Simulation summary

Crystal; Space group; Case; Theory; Remark; Result; measured
Ga19 K13 S32; P1; -; r²SCAN+rVV10; -; volume per atom 24.2 A^3/atom; -
F8 Ta1 Tl1; P-1; -; r²SCAN+rVV10; -; compression modulus 12 GPa; -
As4 Hf3 Nb1 Si4; Pmma; -; r2SCAN meta-GGA; -; magnetic moment 0.00 μ_B/atom; -
Co4Al2CAs; P4mm; -; r2SCAN meta-GGA; -; volume per atom 11.5 A^3/atom; -
Ga2 K1 Mo6 N9; P-6m2; -; r2SCAN meta-GGA; -; formation energy per atom -0.37 eV atom⁻¹; -
MnRh2ZnSb; P4/nmm; (001) surface; RPBE; -; RPBE molecular adsorption energy of O2 -1.24 eV; -
copper disulfide; Pa-3; -; r2SCAN meta-GGA; -; "ρ 4.38 g/cm³; energy above the lowest-energy combination of other phases 11 meV/atom; E_coh 3.44 eV atom⁻¹; electronic density of states at the Fermi level N(EF) 0.48 per eV per atom"; density 4.24 g/cm³ (pyrite type)
Mg3VS4; P-3m1; neutral V vacancy; r²SCAN+rVV10; -; total magnetic moment difference (cell with one vacancy minus perfect cell) -4.45 μ_B; -
La6Ce3N10; R3m; -; r2SCAN meta-GGA; -; calculated VBM–CBM gap 0.96 eV; -
Sb1 Ti6 Zn1; Pm-3; -; r²SCAN+rVV10; -; volume per atom 16.8 A^3/atom; -
GdGa15As16; I-43m; (321) surface; r2SCAN meta-GGA; perhaps lowered by a distortion; γ_surf 0.87 J m-2; -
Cd21 Pt1 Se22; P-1; -; HSE06 hybrid DFT; -; calculated VBM–CBM gap 0.93 eV; -